DFT results

We ran HISS on a Bi-on-Ta substitution in A15 SnTa3 (substitution level 1/24) and found that its DOS within ~0.4 eV of EF is 0.483 states/eV per atom.

When an isolated sheet of Co2NbTe3 (space group P21/m) (number of layers: 2) is calculated with hybrid DFT (HSE06), the DOS within ~0.2 eV of EF is 0.085 states/eV per atom and the highest spin moment of any atom is 2.004 μB.

We ran hybrid DFT (HSE06) on the (110) facet of C3Hf2V (space group I4/mmm) (4.5 Å thin film) and found that its DOS within ~0.2 eV of EF is 0.246 states/eV per atom.

When a neutral P-on-Cu antisite defect in Cu4La3O2P4 (space group I4/mmm) (26-atom supercell) is calculated with hybrid DFT (HSE06), the DOS within ~0.4 eV of EF is 0.122 states/eV per atom.

When In2Sn5 (space group Immm) is calculated with DFT (PBEsol), the atomic volume is 26.7 Å^3/atom.

We ran hybrid DFT (HSE06) on the (110) facet of Al2AuSc3 (space group P4/mmm) (12.0 Å thin film) and found that its DOS within ~0.2 eV of EF is 0.468 states/eV per atom.

We ran DFT (PBEsol) on an Al-on-Si substitution in LaRhScSi2 (space group I-4m2) (substitution level 1/10) and found that its energy of substitution is 1.10 eV.

When neutral interstitial At in AtOTl3 (space group P63/mmc) (30-atom supercell) is calculated with DD-r2SCANH, the theoretical HOMO-LUMO gap is 0.971 eV, the total spin magnetic moment of the cell is 1 μB and the highest spin moment of any atom is 0.317 μB.